Computed values

- fluorinated α-Al2O3(0001), with 15.3 bridging F per nm², recoil ejection of AlF from the surface, kick along the outward normal to the group AlF as a whole with ligands that it shared with its neighbours, which has 3 Al-O, 2 Al-F and 1 F-Al bonds to the surface and whose Al lies 0.84 Å below the highest atom, 1.37 nm² cell at 0 K, one trajectory after a recoil of 7.416 eV: r2SCAN molecular dynamics (remark: may be off, as the trajectory didn't conserve energy well) restoring force on AlF at 9.66 fs 5.70 eV/Å, restoring force on AlF at 23.48 fs 2.99 eV/Å, restoring force on AlF at 39.44 fs 1.86 eV/Å, restoring force on AlF at 59.3 fs -0.43 eV/Å, restoring force on AlF at 77.01 fs 1.91 eV/Å, restoring force on AlF at 106.74 fs -1.19 eV/Å